With r²SCAN molecular dynamics, we obtain for the recoil ejection of Mo from the surface of S/Mo(100) at a coverage of 7.6 atoms/nm² (Mo kicked along the outward surface normal with 8.432 eV, bonded by 9 Mo-Mo and 4 Mo-S bonds, 1.25 Å beneath the topmost atom, 0.79 nm² supercell, T = 0 K, single trajectory) an outward z-displacement of Mo at time 135.08 fs of 3.53 angstrom, an outward z-displacement of Mo at time 177.55 fs of 4.04 angstrom and an outward z-displacement of Mo at time 237 fs of 4.53 angstrom.
With rev-vdW-DF2, we obtain for an ordered monolayer of the alcohol C12H26O (R-OH → RO* + ½ H2, R = dodecyl) on bare Co(0001) (3.81 molecules per nm², 1 per cell) (remark: this kind of calculation missed its lab check; such changes were mostly too negative) a work-function modification Δϕ due to the coating of -1.83 eV.
With r2SCAN meta-GGA, we obtain for an O atom (bonded to 1 In and 3 Zn; 3.93 Å from the defect) at interstitial H (charge -1; as H on metal; nearest metals Zn at 1.7 Å, Zn at 1.8 Å, Zn at 2.8 Å, Zn at 3.1 Å and In at 3.5 Å) in non-crystalline In-Zn oxide of metal composition In:Zn = 1:1 (remark: not checked against measurements; a learned potential made the glass; usually not the lowest form at this charge; without the cell's charged background, about 0.2 eV higher per unit of positive charge; with the core hole its sign may differ) an initial-state contribution to the O 1s binding energy shift from the average over O atoms in the defect-free film of -0.07 eV and an initial-state O 1s core-level shift (CLS) from the same atom's binding energy in the pristine structure of -0.20 eV.
Calculations on a surface F atom (bonded to Si, and to Ta of the adsorbate; level with the adsorbate-free surface's top heavy atom) beside intact adsorbed TaCl5 on β-phase Si3N4(0001) with F and NH densities of 6.0 and 6.0 per nm² (surface coverage 0.67 nm⁻²) with r²SCAN ΔSCF on r²SCAN+rVV10 geometries (remark: its lab check passed, but had no case like this) yield a BE(F 1s) relative to E_vac of the surface prior to adsorption (single-line experimental calibration) of 692.51 eV.
With RPBE//rev-vdW-DF2, we obtain for CHOH* decomposition to CH* and OH* over the Si-terminated (210) facet of HfSi (lattice parameters ordered b < c < a) (remark: not checked against measurements) a reaction energy for separately adsorbed reactants and products of -1.47 eV.
With LAK ΔSCF on r²SCAN geometries, we obtain for an In atom (neighbours O at 2.11, 2.13, 2.21, 2.25, 2.28 and 2.28 Å; nearest metal In at 3.26 Å; 2.57 Å from the defect) at interstitial H (charge +1; as a hydroxyl; nearest metals Zn at 2.5 Å, In at 2.6 Å, In at 2.6 Å, Zn at 2.7 Å and In at 2.8 Å) in non-crystalline In-Zn oxide of metal composition In:Zn = 2:1 (remark: not checked against measurements; a learned potential made the glass; without the cell's charged background, about 0.2 eV higher per unit of positive charge) an In 3d binding energy relative to the average for indium in the defect-free film of -0.03 eV.
Calculations on the gas-phase dissociation MnCp(CO)(OH2)⁻ (in loosely held pieces) → Mn(CO)(OH2)⁻ (as loosely held pieces) + Cp with ωB97M-V//ωB97X-D3(BJ) (remark: not checked against measurements; spin-contaminated; a ground state's spin is unsure) yield a ΔE_diss(0 K) of 3.28 eV.
With rev-vdW-DF2//r²SCAN+rVV10, we obtain for the ligand transfer F* + AlCl2(CH3) → Cl* + AlFCl(CH3), which hands Cl to a top Sn atom (originally bonded to 6 F) on (001) SnF4 surface (1.65 nm² surface cell) (remark: r2SCAN+rVV10 missed its lab check on barriers; a higher saddle may lie on the way) a ΔE‡ relative to the adsorbed state of 0.37 eV, a transition-state energy relative to the separated reactants of -1.04 eV, a reverse reaction barrier with the products still adsorbed of 0.44 eV and a highest overall barrier between any state and a later state, with the desorption step counted of 0.89 eV.
With PBEsol on r²SCAN geometries, we obtain for vacancy-assisted Mn migration in titanium diboride (space group No. 191) (on the Ti sublattice, in a pair with one Ti vacancy) (remark: not checked against measurements; activation energies built on it missed their lab check) a migration barrier within the (001) plane of 5.70 eV, an upper bound on the 3D migration barrier of 8.87 eV and an energy of the highest solute–vacancy exchange transition state above the lowest-energy solute–vacancy pair of 3.95 eV.
Calculations on a surface Ru atom (bonded to 9 Ru, and to W of the adsorbate; 0.1 Å below the adsorbate-free surface's top heavy atom) beside intact adsorbed W(NtBu)2(NMe2)2 on bare Ru(0001) (coverage 0.63 per nm²) with r²SCAN on r²SCAN+rVV10 geometries (remark: partly dissociated, with a bond stretched by over 18%; at best metastable, as a reacted form is lower) yield a ground-state partial charge on Ru from Bader analysis of -0.20 e and a Bader charge of Ru with the core hole (hole charge included) of -0.49 e.
Calculations on the C-Ti pair (C_O–Ti_Zr) in monoclinic zirconia (charge +1, spin 1/2, on the O site with 3 Zr at a mean 2.09 Å, about C1 symmetry, nucleus: Ti with 1 C at 1.97 Å and 6 O at 1.98 to 2.28 Å, part of the defect, 1.97 Å from the atom with the most spin) with HSE06 hybrid DFT (remark: not checked against measurements; this charge is never the stable one; the sign means little, as η is near 1) yield a nuclear quadrupole coupling constant CQ of ⁴⁷Ti of 31.8 MHz and a η of 0.90.
With r2SCAN meta-GGA, we obtain for an In atom (bonded to 6 O; 2.79 Å from the defect) at interstitial H (charge -1; as a hydroxyl; nearest metals Ga at 2.3 Å, In at 2.6 Å, In at 2.8 Å, In at 2.8 Å and Ga at 3.0 Å) in a-In–Ga–Zn–O with cation ratio In:Ga:Zn = 3:1:2 (remark: not checked against measurements; a learned potential made the glass; it may ionize in a larger cell; metals trap two of the electrons, and in HSE06 such forms are almost never as stable as charge +1; without the cell's charged background, about 0.2 eV higher per unit of positive charge; with the core hole its sign may differ) an initial-state contribution to the In 1s binding energy shift from the average over In atoms in the defect-free film of 0.34 eV and an initial-state In 1s core-level shift (CLS) from the same atom's binding energy in the pristine structure of 0.28 eV.